Crystal	Symmetry	System	Functional	Remark	Result
In2O3 (Ia-3) with Ti on 1.56% of the In sites (4.8×10²⁰ cm⁻³)	-	periodic array of neutral dopants, site beside 6 O, at the undoped r2SCAN lattice, site symmetry 2, no spin-orbit coupling	r2SCAN meta-GGA	not checked against measurements; another form is close in energy, and other methods may prefer it	number of free electrons per dopant 1
substitutional Ir at a top-layer Al site of the Al-terminated θ-CuAl2(001) surface	-	relaxed Ir position: off-site	BEEF-vdW on rescaled rev-vdW-DF2 geometries	the same calculation in rev-vdW-DF2 missed its lab check on pure metals; run without spin, though it may be magnetic	substitution energy (Ir taken from solid Ir, Al returned to solid Al) -0.72 eV; segregation energy (from the like site 4.7 Å deep, negative if this site is favored) -0.08 eV
gaseous MgBr	-	name: magnesium monobromide	binary-encounter-Bethe (BEB) theory on G0W0 levels//ωB97X-D3(BJ)	not checked against measurements	total electron-impact ionization cross section at 8 eV 0.0293 Å²; total electron-impact ionization cross section at 10 eV 0.513 Å²; total electron-impact ionization cross section at 12 eV 1.60 Å²; total electron-impact ionization cross section at 15 eV 3.42 Å²; total electron-impact ionization cross section at 20 eV 5.49 Å²; total electron-impact ionization cross section at 30 eV 7.51 Å²
reaction MoH2Cp2(g) + 10 O2(g) → Mo(s) + 10 CO2(g) + 6 H2(g)	-	-	CCSD(T) with measured sublimation enthalpies	-	reaction enthalpy at 298 K -43.29 eV
otherwise uncovered (110) surface of InP	-	reaction AsH3(g) + Cl* → AsH2* + HCl(g) (exchange with a surface group; the molecule's H atom bonds to the surface group's Cl atom, and the rest of the molecule stays on the surface) at a surface In atom, neighbouring P atom carrying H, lateral cell area 1.47 nm²	rev-vdW-DF2//r2SCAN+rVV10	not checked against measurements	adsorption energy before reaction (negative if bound) -0.71 eV; reaction energy (from the separated reactants to the separated products) 0.70 eV; reaction energy (from the separated reactants to the adsorbed products, before desorption) 0.36 eV; desorption energy of the gaseous product 0.34 eV
hydroxylated α-Al2O3(0001), with 15.3 bridging OH per nm²	-	C atom (in a molecule with no bond to the surface; bonded to 2 H, C and P) of intact adsorbed BuPO3H2, coverage 0.73 per nm²	PBEsol ΔSCF on r2SCAN+rVV10 geometries	not checked against measurements	core-level C 1s binding-energy shift (relative to C bonded to 2 H, C and P in gaseous BuPO3H2) -1.33 eV
Si–P bond cleavage of the SiF3–PH2 cluster (P-doped Si model) by HF2⁻ in water	-	microsolvated by 3 extra waters, 1 mol/L etchant, associative route	ωB97M-V/SMD//B3LYP-D4	this method missed its lab check; rough, as its top isn't a saddle	gas-phase electronic part of the Gibbs energy barrier at 25 °C -16.9 kJ/mol; continuum solvation part of the Gibbs energy barrier at 25 °C 0.2 kJ/mol; zero-point part of the Gibbs energy barrier at 25 °C 3.7 kJ/mol; thermal enthalpy part of the Gibbs energy barrier at 25 °C 4.7 kJ/mol; entropic (-TΔS) part of the Gibbs energy barrier at 25 °C 41.7 kJ/mol
gaseous Zr(OMe)3(OSiMe3)⁻	-	doublet, anion of: trimethoxo(trimethylsiloxo)zirconium	ωB97X-D3(BJ)	the ion is at best metastable	highest Hirshfeld spin population on one methoxo ligand 0.06; Hirshfeld spin population on the trimethylsiloxo ligand 0.05
reaction Hf(N(CH3)2)2Cp(NH)* → Hf(N(CH3)2)2(Cp)* + NH* on Hf/N-terminated HfN(100)	-	-	r2SCAN+rVV10//rev-vdW-DF2	this method puts whole depositions too far uphill	reaction energy (each species adsorbed separately) 1.53 eV
AlN	-	titanium–calcium complex (Ti_Al–Ca_Al), charge +1, spin 1/2, about C1 symmetry, nucleus: Al with 4 N at 1.86 to 1.94 Å, 1.94 Å from the atom with the most spin	r2SCAN on HSE06 geometries	-	quadrupole coupling eQVzz/h of ²⁷Al 8.87 MHz; net spin on the atom (in its Voronoi cell) -0.003 electrons
hafnon (HfSiO4)	-	yttrium–aluminum complex (Y_Hf–Al_Si), charge -1, spin 1/2, about Cs symmetry, nucleus: Hf with 8 O at 2.11 to 2.27 Å, 4.27 Å from the atom with the most spin	PBEsol on HSE06 geometries	the isotropic part lacks core polarization	isotropic ¹⁷⁷Hf hyperfine coupling a -2.11 MHz; axial ¹⁷⁷Hf hyperfine coupling b (A∥ = a + 2b) 0.17 MHz
sinoite (Si2N2O)	-	boron–aluminum complex (B_Si–Al_Si), charge -1, spin 1/2, about C1 symmetry, nucleus: Si with 1 O at 1.62 Å and 3 N at 1.70 to 1.77 Å, 1.77 Å from the atom with the most spin	DD-PBE0 on HSE06 geometries	the isotropic part lacks core polarization	isotropic ²⁹Si hyperfine coupling a 32.2 MHz; axial ²⁹Si hyperfine coupling b (A∥ = a + 2b) 0.39 MHz
the reaction CH3CH2CH2CH2* → CH3CH2CH2CH* + H* on Ir(100)	-	-	rev-vdW-DF2	-	C-H distance in the transition state (breaking bond) 1.52 Å; magnitude of the transition state's imaginary frequency (rigid slab) 684 cm-1; net Bader charge on the adsorbate in the transition state -0.08 e; zero-point correction to the forward barrier -0.08 eV
amorphous In-Ga oxide (In:Ga = 1:5)	-	In atom (neighbours O at 2.07, 2.15, 2.17 and 2.28 Å; H at 1.80 Å; nearest metal Ga at 2.95 Å; 1.8 Å from the defect) at an O vacancy holding one H (charge 0; as H on metal; the missing O was bonded to 1 In and 2 Ga; nearest metals Ga at 1.7 Å, In at 1.9 Å, Ga at 2.3 Å, Ga at 3.3 Å and In at 3.4 Å)	r2SCAN meta-GGA	a learned potential made the glass; this form is never the stable one in HSE06	net s spin on the atom (in its PAW sphere) -0.012 electrons; net p spin on the atom (in its PAW sphere) 0.024 electrons; net d spin on the atom (in its PAW sphere) 0.019 electrons
hexagonal La2O3	-	nitrogen–nitrogen complex (N_O–N_O), charge +2, spin 1, on the O site with 6 La at a mean 2.73 Å and the O site with 4 La at a mean 2.39 Å, about Cs symmetry, nucleus: La with 6 O at 2.31 to 2.86 Å and 1 N at 2.70 Å, 2.7 Å from the atom with the most spin, mean of 2 alike	r2SCAN on HSE06 geometries	-	net spin on the atom (in its Voronoi cell) 0.037 electrons
non-crystalline In–Ga–Zn oxide with [In]:[Ga]:[Zn] = 3:1:1	-	Ga atom (bonded to 4 O; 3.00 Å from the defect) at interstitial H (charge +1; as a hydroxyl; nearest metals Zn at 2.4 Å, Zn at 2.4 Å, In at 2.7 Å, In at 2.9 Å and Ga at 3.0 Å)	r2SCAN meta-GGA	such values missed their lab check; a learned potential made the glass	quadrupole coupling C_Q of ⁷¹Ga 21.6 MHz; field-gradient asymmetry η 0.80
β-Ga2O3	C2/m	Se on O's site, charge +2, on the O site with 3 Ga at 1.84 to 1.94 Å	r2SCAN meta-GGA	-	Bader charge of O (one atom 4.4 Å from the defect's centre) -1.29 e; Bader charge of Ga (one atom 4.4 Å from the defect's centre) 1.96 e
B-Ta2O5	C2/c, monoclinic	iron replacing tantalum (Fe_Ta)	HSE06 hybrid DFT	this method missed its lab check on levels	emission width at 300 K (electron capture at charge -1) 0.77 eV
bare GaAs(110)	-	etch step *GaF + F2(g) → *GaF-F + F (on 1 As), where F is shared with Ga (F2 splitting its F-F bond; once the site has reacted with 1 F2), 1.35 nm² cell	rev-vdW-DF2//r2SCAN+rVV10	not checked against measurements; a barrierless path may exist; a higher saddle may lie on the way; a lower path may exist; the molecule first splits at other atoms; the saddle covers only a later part of the step	activation barrier (from the start of the path) 0.35 eV; transition-state energy (relative to the separated reactants) -5.22 eV
O-enriched TiN(001)/monoclinic ZrO2(010)/TiN(001) heterostructure (O excess of 5.5 nm⁻²)	-	interstitial F (2.4 Å into the electrode from the electrode's outer plane; nearest its centre are F at 0.0 Å, Ti at 2.1 Å and Ti at 2.2 Å) in a stack	PBEsol on r2SCAN geometries	atoms' shifts narrowly missed their lab check; one small model of the interface; includes a wider rearrangement of the stack; atoms move off their sites	initial-state N 1s binding-energy shift caused by the defect (one atom 3.1 Å from the defect's centre) -0.36 eV; initial-state Ti 2p binding-energy shift caused by the defect (one atom 3.1 Å from the defect's centre) -0.62 eV
borophosphosilicate glass (BPSG) with 3 B and 2 P atoms per 14 Si atoms (Si28B6P4O75 cell)	-	reaction B-O + CH3OH → B-OCH3 + H-O of one molecule with one B-O bond, single site picked for low TS energy, d(B–O) = 1.37 Å, attacked B coordination 3 O, leaving O coordination 1 B + 1 Si, ∠B–O–Si = 125°	rev-vdW-DF2 on r2SCAN+rVV10 geometries	not checked against measurements; the glass is a bond-switching model	energy of the molecule beside the bond before it reacts (relative to the free gas and the empty glass) -0.60 eV
aqueous cleavage of the In-O bond of In(OH)2(H2O)-OSn(OH)3 (a cluster model of an oxide of In, Ga, Zn or Sn, such as IGZO or ITO) by oxalic acid	-	plus 3 explicit H2O, etchant conc. 1 M, route beginning with attachment of the incoming group to the metal	ωB97M-V/SMD//B3LYP-D4	this method missed its lab check; includes the metal's uptake of water; the metal may hold too few waters; forms with a further bridge, which can be much lower, were left out	Gibbs energy of the reactant complex relative to the separated reactants (25 °C) -67.3 kJ/mol; Gibbs energy of the first transition state relative to the separated reactants (In-O forms, 25 °C) -33.4 kJ/mol; Gibbs energy of the first intermediate relative to the separated reactants (with the bond whole and a new group other than water on the metal, 25 °C) -131.4 kJ/mol; Gibbs energy of the second intermediate relative to the separated reactants (with the bond whole and a new group other than water on the metal, 25 °C) -160.3 kJ/mol; Gibbs energy of the product complex relative to the separated reactants (25 °C) -53.3 kJ/mol
Si(111), with one H on each top Si atom	-	etch step (*Si)3Si(CH3) + HF(g) → (*Si)2SiF(CH3) + *SiH (HF breaking the Si-Si back bond), 1.15 nm² cell	rev-vdW-DF2//r2SCAN+rVV10	r2SCAN+rVV10 missed its lab check on barriers; a lower path may exist	activation barrier (from the adsorbed state) 1.88 eV; transition-state energy (relative to the separated reactants) 1.72 eV; reverse barrier 1.83 eV
Mg diffusion along the Σ3 (111)[1-10] symmetric tilt grain boundary in fcc Cu	-	-	RPBE	the same calculation in r2SCAN missed its lab check	energy of the substitutional Mg above the most stable state of Mg there 0.00 eV; energy of the pair of substitutional Mg and a vacancy on Cu sites above the most stable state of Mg there 0.87 eV